At the ωB97X-D3(BJ) level, the reactant complex of the gas-phase ligand exchange Mo(CH2CHCH2)Cp(CO)2 + AlCl3 → MoCpCl(CO)2 + Al(CH2CHCH2)Cl2 (S = 0) shows an entropy relative to the separated reactants at 298 K and 1 bar of -171.6 J/(mol K), an internuclear distance R(O–Al) of the additional bond between the two reactant fragments of 1.90 Å, a MBO of the extra O–Al bond between the two reactants of 0.58 and a Σq_Hirshfeld (atoms of reactant 1) of 0.32 e.

According to DFT (r2SCAN), a Si dangling bond (backed by three Si, a model of the Pb1 centre) with added OH near the interface of Si(001)/Si4O5N2 interface (1.1 Å deep in Si, measured from interface 2) (remark: one site in one model; the site was built around H, so may be tight; a lower structure may be missing; not checked against measurements) has a passivation reaction energy (negative if exothermic) exchanging atoms with O2 molecules and H2 molecules (Fermi level at mid-gap of Si) of -3.77 eV and a passivation energy with H2O, releasing 1/2 H2 (negative if exothermic, Fermi level at Si midgap) of -1.29 eV.

At the ωB97M-V/SMD//B3LYP-D4 with 12 explicit outer waters and a learned potential's vibrations level, the aqueous conversion of [Ru(C6H5O2)(H2O)4]²⁺ (octahedral, doublet, ligand bound by 1 phenolic O and 1 phenolic OH, protonated at coordinated phenolic O) to [Ru(C6H5O2)(H2O)5]²⁺ (octahedral, doublet, ligand bound by 1 phenolic O, protonated at phenolic O) (balanced by liquid water; ligand, in any protonation state: catecholate) (remark: not checked against measurements; unsure by about 10 kJ/mol) shows a standard Gibbs free energy change at 25 °C of 31.0 kJ mol⁻¹.

According to scalar-relativistic CCSD(T), a homonuclear pair of neutral cesium atoms in isolation (lowest-energy electronic solution found, vs. two non-interacting atoms) (remark: not checked against measurements) has a pair potential V(r) at r = 0.9 Å of 550.4 eV, a pair potential V(r) at r = 1 Å of 370.6 eV, a pair potential V(r) at r = 1.1 Å of 258.6 eV, a pair potential V(r) at r = 1.2 Å of 185.8 eV, a pair potential V(r) at r = 1.3 Å of 136.2 eV and a pair potential V(r) at r = 1.4 Å of 101.1 eV.

According to DFT (r2SCAN), the Σ3 (22-1)//(001) asymmetric [1-10] tilt boundary of a rock-salt MgO bicrystal has a radius of the largest empty sphere, measured to the nearest atom center of 2.56 Å.

At the DFT (LDA) level, rock salt Al0.67Sc0.33N with B on 16.7% of the cation sites (stress-free, one quasi-random Al24Sc16B8N48 cell) (remark: not checked against measurements) shows an a lattice parameter of 4.202 Å.

According to LAK on r2SCAN geometries, an O atom (bonded to 2 In and 1 Ga; to 2 In and 2 Ga without the defect; 2.93 Å from the defect) at an O vacancy (charge 0; the missing O was bonded to 4 Ga; nearest metals Ga at 1.3 Å, Ga at 1.6 Å, Ga at 2.3 Å, Ga at 2.3 Å and Ga at 3.4 Å) in amorphous In-Ga oxide (In:Ga = 1:5) (remark: such values missed their lab check; a learned potential made the glass) has a nuclear quadrupole coupling constant C_Q of ¹⁷O of 2.94 MHz.

According to transition-state theory on r2SCAN+rVV10, a single Mn adatom at a close-packed step of Cu(100) (remark: this method missed its lab check on barriers) has a single-path rate of terrace migration by hopping at 25 °C of 180000 s⁻¹, a single-path rate of terrace migration by hopping at 100 °C of 5.3e+06 s⁻¹, a single-path rate of terrace migration by hopping at 250 °C of 2.4e+08 s⁻¹ and a single-path rate of terrace migration by hopping at 400 °C of 2e+09 s⁻¹.

According to r2SCAN+rVV10, the reaction Hf(OtBu)4 → Hf(OtBu)3* + OtBu* (Hf(OtBu)4 = tetrakis(tert-butoxo)hafnium) at a full inhibitor layer of pyridine (bound by pyridine → C5H4N* + ½ H2; 4.7 per nm²), less one molecule per cell, on bare W(110) (1.48 nm² cell) (remark: not checked against measurements; from a constrained structure, not a true saddle; the inhibitors move aside, over an unknown barrier) has a transition-state level, with the zero of energy at the separated reactants of 2.01 eV, an activation barrier relative to the adsorbed state of 3.40 eV and an increase in TS energy caused by the inhibitor, relative to the uninhibited surface, each at its best site of 4.91 eV.

According to DFT (r2SCAN), a Zn atom (bonded to 4 O; 3.85 Å from the defect) at interstitial H (charge +1; as a hydroxyl; nearest metals Zn at 2.5 Å, Zn at 2.5 Å, Zn at 2.6 Å, Zn at 2.7 Å and Ga at 3.2 Å) in amorphous In-Ga-Zn oxide (In:Ga:Zn = 1:1:4) (remark: not checked against measurements; a learned potential made the glass; without the cell's charged background, about 0.2 eV higher per unit of positive charge; with the core hole its sign may differ) has a Zn 1s BE shift (initial state only) vs. mean Zn BE of the defect-free film of 0.24 eV and a change in the atom's initial-state Zn 1s binding energy on introducing the defect of 0.03 eV.

According to optB88-vdW//rev-vdW-DF2, adsorbed RuO2 on Ru(0001) with preadsorbed C at 3.9 atoms/nm² (1.02 nm² of surface per periodic cell) (remark: the same calculation in rev-vdW-DF2 missed its lab check on clean surfaces; the search may have missed a lower arrangement of the layer) has an E_ads (negative if bound) of -4.58 eV and a weakening of adsorption relative to the clean surface (positive if weaker) of 0.38 eV.

At the r2SCAN ΔSCF level, a Zn atom (neighbours O at 1.96, 2.00, 2.06, 2.11 and 2.17 Å; nearest metal Ga at 2.75 Å; 3.37 Å from the defect) at an O vacancy (charge +2; the missing O was bonded to 3 Ga; nearest metals Ga at 2.4 Å, Ga at 2.5 Å, Ga at 2.6 Å, Ga at 2.8 Å and Zn at 3.0 Å) in a-Ga-Zn-O (cation ratio Ga:Zn = 2:1) (remark: not checked against measurements; a learned potential made the glass; includes a lasting rearrangement of the glass; without the cell's charged background, about 0.2 eV higher per unit of positive charge) shows a Zn 2p XPS binding energy shift vs. the mean over Zn atoms in the defect-free film of -0.42 eV.

According to PBE0-D3(BJ) on r2SCAN+rVV10 geometries, the reaction Si-CH3 + H2 → Si-H + CH4 of one molecule with one Si-CH3 bond in organosilica glass (SiCOH) with Si:CH3 = 3:2 (model composition Si27C18O45H54) (via the lowest-energy TS located among the bonds studied) (remark: barely checked against measurements; the glass is a bond-switching model; probably about 0.2 eV too low, to judge by coupled cluster on molecules) has a reaction barrier measured from the molecule's most stable state beside the bond of 2.88 eV.

According to RPBE on rescaled r2SCAN geometries, a free-standing 4.98 nm thick (111) film of Ag (space group #225) (21 monolayers) (remark: not checked against measurements) has an energy per atom relative to the bulk crystal at 0 K of 0.024 eV atom⁻¹ and an excess energy per unit nominal surface area at 0 K of 0.54 J/m2.

According to hybrid DFT (HSE06), interstitial oxygen near the interface between amorphous HfO2 and the underlying amorphous InGaZnO4 (interface 1, depth 3.9 Å into a-HfO2, CN(Hf) = 3 and CN(O) = 1 for charge +2, CN(Hf) = 3 for charge -2) (remark: one site in one model; not converged with the cell's size; this method missed its lab check) has a thermodynamic transition level ε(+2/+1) relative to the valence band maximum of amorphous InGaZnO4 of 1.08 eV, a trap level (+2/+1) below EC of a-InGaZnO4 of 1.54 eV, a thermodynamic transition level ε(+2/+1) relative to the valence band maximum of amorphous HfO2 of 0.71 eV and a trap level (+2/+1) below EC of a-HfO2 of 4.84 eV.

According to LAK on r2SCAN geometries, the 60 Ga atoms in amorphous Ga-Zn oxide (Ga:Zn = 5:1) (defect-free, quenched sample 2) (remark: such values missed their lab check; a learned potential made the glass) has a mean abs(C_Q) of Ga-71 over all sites of 16.9 MHz, a magnitude of the ⁷¹Ga quadrupole coupling constant C_Q averaged over the 39 atoms with 4 O nearest neighbors of 17.7 MHz and a magnitude of the ⁷¹Ga quadrupole coupling constant C_Q averaged over the 21 atoms with 5 O nearest neighbors of 15.4 MHz.

According to DFT (r2SCAN), fluorine on the oxygen site next to zinc on the aluminum site in α-Al2O3 (charge 0, atom: Al with 5 O at 1.84 to 1.95 Å and 1 F at 1.89 Å, 1.9 Å from the defect) has a net Bader charge on Al in the ground state of 2.53 e and a defect-induced change in the Bader charge on aluminum of 0.01 e.

At the PBEsol (partly with r2SCAN force constants) + T-matrix and Boltzmann transport level, carbon on the oxygen site in monoclinic Ga2O3 (1×10²⁰ cm⁻³ neutral defects, C relaxed away from the ideal threefold O position shared by two Ga-centered tetrahedra) (remark: the same calculation in r2SCAN missed its lab check) shows an average phonon-defect relaxation rate 1/τ at 1.5 THz, force-constant change only of 1.3 ns⁻¹, an average phonon-defect relaxation rate 1/τ at 2 THz, force-constant change only of 7.1 ns⁻¹, an average phonon-defect relaxation rate 1/τ at 3 THz, force-constant change only of 21 ns⁻¹, an average phonon-defect relaxation rate 1/τ at 4 THz, force-constant change only of 73 ns⁻¹ and an average phonon-defect relaxation rate 1/τ at 6 THz, force-constant change only of 89 ns⁻¹.

According to RPBE//r2SCAN+rVV10, the reaction PH3(g) → PH2* + H* (dissociative adsorption) at the two atoms of one dimer (bare Si and bare Si) on clean silicon (001) 2×1 surface with one phosphorus atom in the nearest like top-layer site not bonded to the site (cell cross-section 2.36 nm² parallel to the surface) (remark: not checked against measurements) has a reaction energy relative to the separated reactants of -1.82 eV.

According to DFT-PBEsol, Hf0.5Zr0.5O2 in the tetragonal P42/nmc structure with Ba replacing 6.25% of the cations, charge-balanced by vacancies on 3.12% of the O sites (Hf15Zr15Ba2O62 SQS supercell, one configuration, matched to the polar phase's (001) plane at -2% biaxial strain, own lowest-energy orientation) (remark: not checked against measurements; the tetragonal cell is distorted, and is tetragonal only on average) has an average ion-clamped dielectric constant ε∞ of 5.26.

At the ωB97M-V//r2SCAN+rVV10 level, NH3 on the (0001) face of α-quartz SiO2 with 9.7 F per nm² (associative (non-dissociative) adsorption at 0.70 nm⁻²) (remark: not checked against measurements) shows an adsorption energy E_ads (negative = exothermic) of -0.63 eV.

According to transition-state theory on ωB97M-V//PBE0-D3(BJ), the gas-phase reaction SeH(NMe2) → Se + HNMe2 (remark: not checked against measurements; the products need a change of spin) has a log10 of the high-pressure-limit rate constant in s⁻¹ at 200 °C of -2.8, a log10 of the high-pressure-limit rate constant in s⁻¹ at 300 °C of 0.0 and a log10 of the high-pressure-limit rate constant in s⁻¹ at 400 °C of 1.9.

According to ωB97M-V//ωB97X-D3(BJ), vapor-phase NH3 addition to MoOCl4 producing Mo(NH2)(OH)Cl4 has a ratio of the Eckart tunneling-corrected to the uncorrected rate constant for the highest TS at 100 °C of 2, a ratio of the Eckart tunneling-corrected to the uncorrected rate constant for the highest TS at 200 °C of 1.5, a ratio of the Eckart tunneling-corrected to the uncorrected rate constant for the highest TS at 300 °C of 1.3 and a ratio of the Eckart tunneling-corrected to the uncorrected rate constant for the highest TS at 400 °C of 1.2.

At the transition-state theory on rev-vdW-DF2//r2SCAN+rVV10 level, the reaction Ru(C6H6)(chd) → Ru(C6H6)* + chd (Ru(C6H6)(chd) = (benzene)(1,3-cyclohexadiene)ruthenium) on AlN(0001), with NH2 on three in four of the top Al atoms and NH3 on the rest (1.00 nm² cell, gas at 10 Pa) (remark: not checked against measurements; the polar slab has an unscreened field) shows a −kB d ln k_des/d(1/T) of the gaseous product at 250 °C of 0.48 eV and a log10 k_des (k_des in s⁻¹) for the gaseous product at 250 °C of 11.7.

According to PBE0-D3(BJ)//ωB97X-D3(BJ), the gas-phase ion-pair formation e⁻ + ZrCp(NH2)3 → ZrCp(NH2)2⁺ + NH2⁻ + e⁻ (remark: not checked against measurements) has an Eth (thermochemical, 0 K) of 8.92 eV.

According to r2SCAN+rVV10, a neutral C atom on N's site in H-covered GaN(000-1) (H on three top atoms in four, 1.05 nm² cell) (remark: the polar slab has an unscreened field) has a Bader charge of the C atom (in the top atomic layer (a covered site)) of -1.24 e, a Bader charge of the C atom (in the top atomic layer (a threefold site)) of -1.35 e, a Bader charge of the C atom (in the third atomic layer) of -1.55 e and a Bader charge of the C atom (in the fifth atomic layer) of -1.50 e.

At the B2GP-PLYP-D3(BJ)//ωB97X-D3(BJ) level, the gas-phase ion-pair formation e⁻ + Si(vinyl)2 → Si(vinyl)⁺ + C2H3⁻ + e⁻ (remark: not checked against measurements) shows an Eth (thermochemical, 0 K) of 9.79 eV.

According to r2SCAN+rVV10, initially bare bixbyite In2O3(111), after replacing 0.6 O per nm² by S (1.78 nm² cell) has a mean Bader charge of added S bonded to 3 In of -0.91 e and an average S–In bond length of added S bonded to 3 In of 2.525 Å.

At the r2SCAN ΔSCF on r2SCAN+rVV10 geometries level, an F atom (bonded to Hf; one of 2 alike) of intact adsorbed HfF4 on OH-terminated m-HfO2(-111) (terminal OH: 2.3 nm⁻², bridging OH: 2.3 nm⁻²) (surface concentration Γ = 0.76 nm⁻²) (remark: not checked against measurements) shows a F 1s binding energy shift relative to F bonded to Hf in gas-phase HfF4 of -3.26 eV, an initial-state term of ΔEB(F 1s) relative to F attached to Hf in HfF4 gas of -1.95 eV and a final-state contribution to the F 1s core-level shift relative to F bonded to Hf in gas-phase HfF4 of -1.31 eV.

According to a collision-limit estimate on r2SCAN-D4//PBE0-D3(BJ), the gas-phase reaction Zr(NMe2)4(NH3) → Zr(NMe2)4 + NH3 (remark: not checked against measurements; at the collision or kT/h limit) has a log10 of an upper bound on the high-pressure rate constant in s⁻¹ at 200 °C of 13.0.

According to r2SCAN on HSE06 geometries, a silicon-site vacancy in zinc-blende SiC (3C polytype, charge +1, spin 1/2, about C2v symmetry, nucleus: C with 3 Si at 1.86 to 1.87 Å, 3.44 Å from the atom with the most spin, mean of 2 alike) (remark: a lower, rearranged state exists; the state is in doubt; may be spin-contaminated) has a ∫(ρ↑ − ρ↓) dV over the atom's Voronoi cell of -0.464 electrons.

According to DD-PBE0 on HSE06 geometries, a substitutional gallium atom next to a substitutional indium atom in Si (charge -1, spin 1/2, about C3v symmetry, nucleus: Si with 4 Si at 2.34 to 2.36 Å, 6.19 Å from the atom with the most spin, mean of 3 alike) has a ∫(ρ↑ − ρ↓) dV over the atom's Voronoi cell of 0.025 electrons.